Computed values

| crystal | case | theory | remark | result |
|---|---|---|---|---|
| gaseous Al(CH2CHCH2)I2 | - | ωB97X-D3(BJ) | - | electric dipole moment 2.65 D |
| Si dangling bond (backed by one Ge, one O and one Si) with Sb in place of the Si near the interface of HfO2/SiO2 on Si0.75Ge0.25(001) strained to Si | 0.6 Å below interface 1 on the Si₀.₇₅Ge₀.₂₅ side, top SiO₂/Si₀.₇₅Ge₀.₂₅(001) interface | HSE06 hybrid DFT | one site in one model | net spin moment of the cell at charge 0 0.00 μB; nearest-neighbour distance of the Sb atom (Sb–O), q = 0 2.017 Å; net atomic charge on the Sb atom from IAO population analysis, charge state 0 0.63 e |
| the gas-phase reaction [Hf(NH2)4]2 → 2 Hf(NH2)4 | - | r2SCAN-D4//PBE0-D3(BJ) | not checked against measurements | enthalpy of dissociation at 298 K 149.0 kJ mol⁻¹ |
| ionizing electron–Ru(CO)₃ collision producing Ru(CO)₂ + CO⁺ + 2e in the gas phase | - | r2SCAN-D4//ωB97X-D3(BJ) | not checked against measurements | thermochemical threshold Eth(0 K) 15.74 eV |
| free-standing (111) slab of polar orthorhombic (Pca21) Hf₀.₅Zr₀.₅O₂ with 5 cation layers | Ps along c, interleaved Hf and Zr atomic layers, each surface carrying 4 H₂O and the positive one donating 1 H⁺ to the negative one, counts per 45 Å² cell | r2SCAN+rVV10 | not checked against measurements | tensile (+) or compressive (−) surface stress along the cell's 7.14 Å axis 1.22 N/m; surface stress σs perpendicular to the 7.14 Å cell vector (negative if compressive) 0.35 N/m; shear surface stress along the 7.14 Å cell edge (absolute value) 0.08 N/m |
| m-HfO₂ | C in an interstitial position, total spin moment of 0 μB in the +4 charge state and 1 μB in the +3 charge state, with a metastable structure in the +3 charge state | DD-r2SCAN | one charge is never the lowest (negative U) | offset ΔQ of the potential energy curve minima for charge states +4 and +3 3.25 amu^½ Å; ΔR_max between charge states +4 and +3 0.17 Å |
| H₃O⁺-assisted hydrolysis of In(OH)₂(H₂O)–PH₂ (a cluster mimicking InP) at the In–P bond in water | 3 additional explicit water molecules, 1 M etchant, hydrolysis | ωB97M-V/C-PCM//B3LYP-D4 | this method missed its lab check; includes the metal's uptake of water; the metal may hold too few waters | free energy of the pre-reaction complex with respect to the isolated reactants at 25 °C -50.9 kJ mol⁻¹; free energy of TS1 (H transfer) relative to isolated reactants at 25 °C 56.3 kJ mol⁻¹; free-energy change at 25 °C from the separated reactants to the intermediate with the bond unbroken and no new group besides water on the metal -5.9 kJ mol⁻¹; Gibbs free energy of TS2 (In–P bond cleavage) relative to the separated reactants at 25 °C 0.7 kJ mol⁻¹; free energy of the product complex with respect to the isolated reactants at 25 °C 1.0 kJ mol⁻¹ |
| initially unpassivated NiAl(110) with iodine adsorbed to an areal density of 8.7 atoms/nm² | removal of one surface atom as Ni(g), surface area of 0.92 nm² per cell | rev-vdW-DF2//r2SCAN+rVV10 | not checked against measurements; a rebuilt layer, which a real surface needn't reach; an upper bound | lowest-energy removal cost among the sites examined, any ligands taken off the surface 5.42 eV |